First-principles data

Calculations on BaSr3Sn2O8 (Cm) with DFT (LDA) (remark: doubtful: it includes the strain energy of another functional's geometry) yield an enthalpy of mixing ΔH_mix from the Cmce end members Sr2SnO4 and Ba2SnO4 of 11.81 meV atom⁻¹.